First-principles data

TiN(001)/m-HfO$_2$(010)/TiN(001) stack with 3.7 extra O atoms per nm², Ti atom (bonded to 4 N at 1.94 to 2.15 Å and 1 O at 1.95 Å; 2.2 Å from the defect's centre; in the electrode's outer plane) at an N vacancy (in the electrode's outer plane) in a stack; LAK ΔSCF on r²SCAN geometries (remark: atoms' shifts narrowly missed their lab check; one small model of the interface); Ti 2p BE shift vs. the same atom without the defect -0.31 eV
rutile (TiO$_2$), fluorine-for-oxygen substitution (FO), charge +1, atom: Ti with 5 O at 1.84 to 1.94 Å and 1 F at 2.11 Å, 2.1 Å from the defect; r²SCAN ΔSCF (remark: such values missed their lab check, which had only other elements); Ti 2p XPS chemical shift relative to the defect-free host -0.05 eV; initial-state contribution to the Ti 2p core-level shift relative to the perfect crystal -0.10 eV; final-state term of the Ti 2p CLS (referenced to the defect-free bulk) 0.05 eV